Calculations on a neutral Co vacancy in CoAl2 (P4/mmm) (24-atom cell, Al-rich) with DFT-PBEsol yield a defect formation energy of 0.79 eV.
With PET-MAD-S 1.6 (machine-learned potential), we obtain for C_i^0 in Ru6Pt intermetallic (C2/m, No. 12) (35-site supercell, μ_Ru at the Ru-rich limit) a defect formation energy of 0.54 eV.
Calculations on V_P^0 (7-fold site) in magnesium gold phosphide MgAuP (P3m1, No. 156) (supercell size: 24 atoms, reference: pure elements) with PBEsol+D3(BJ) (remark: doubtful: it includes the strain energy of another functional's geometry) yield a defect formation energy of 2.01 eV.
Calculations on V_Ca^0 in CaRhZn intermetallic (C2/m, No. 12) (supercell size: 36 atoms, reference: pure elements) with DFT-PBEsol (remark: doubtful: it relaxed to a cell whose proportions differ from the given one's by over 8%) yield a defect formation energy of 1.65 eV.
With DFT-PBEsol, we obtain for a neutral Cu interstitial in CsMnO6At (P312) (27-atom cell, from the pure elements) a defect formation energy of 1.98 eV.
Calculations on Co_Hf^0 (6-fold site) in hafnium cobalt silicide Hf3Co4Si4 (Immm, No. 71) (supercell size: 33 atoms, reference: pure elements) with AM05 (remark: doubtful: it includes the strain energy of another functional's geometry) yield a defect formation energy of 3.26 eV.
Calculations on As_i^0 in SrSbAsO6 (P312, No. 149) (supercell size: 27 atoms, reference: pure elements) with DFT-PBEsol yield a defect formation energy of 4.31 eV.
With DFT-PBEsol, we obtain for Co_Si^0 (site 2 of 3) in calcium cobalt platinum silicide Ca2CoPt3Si4 (P-4m2, No. 115) (supercell size: 30 atoms, reference: pure elements) a defect formation energy of 1.55 eV.
With DFT-HSE06, we obtain for La_Cu^0 (4-fold site) in calcium lanthanum copper silicide CaLa2Cu4Si4 (Immm, No. 71) (supercell size: 33 atoms, reference: pure elements) (remark: doubtful: it includes the strain energy of another functional's geometry) a defect formation energy of 2.73 eV.
Calculations on V_Pt^0 (next to 4 Mo and 8 W) in W3Mo3Pt2 intermetallic (P-4m2, No. 115) (supercell size: 32 atoms, reference: pure elements) with DFT-PBEsol yield a defect formation energy of 4.42 eV.
With r2SCAN+rVV10, we obtain for V_Se^0 (next to 3 Cr and 1 Zn) in zinc chromium gallium selenide Zn2Cr3GaSe8 (R-3m, No. 166) (supercell size: 28 atoms, reference: pure elements) (remark: not the ground state; doubtful: it includes the strain energy of another functional's geometry) a defect formation energy of 3.27 eV.
With MACE-MPA-0+D3(BJ) (machine-learned potential), we obtain for Cu_Y^0 in LaYCu2O2Te2 (P4mm, No. 99) (supercell size: 32 atoms, reference: pure elements) a defect formation energy of 7.24 eV.
With DFT-PBEsol, we obtain for a neutral Zr-on-Hf antisite (site 1 of 3) in HfZrCN (P3m1) (36-atom cell, from the pure elements) a defect formation energy of 0.04 eV.
Calculations on V_Ti^0 in zirconium titanium tin sulfide ZrTiSnS6 (P3m1, No. 156) (supercell size: 36 atoms, reference: pure elements) with rVV10 yield a defect formation energy of 6.86 eV.
Calculations on V_Zr^0 (13-fold site) in zirconium rhodium arsenide Zr6RhAs2 (P31m, No. 157) (supercell size: 27 atoms, reference: pure elements) with DFT-HSE06 (remark: doubtful: it includes the strain energy of another functional's geometry) yield a defect formation energy of 3.19 eV.
With DFT-HSE06, we obtain for a neutral Hf vacancy (next to 3 C and 3 N) in Hf2Nb4CN5 (P3m1) (48-atom cell, from the pure elements) (remark: doubtful: it includes the strain energy of another functional's geometry) a defect formation energy of 4.45 eV.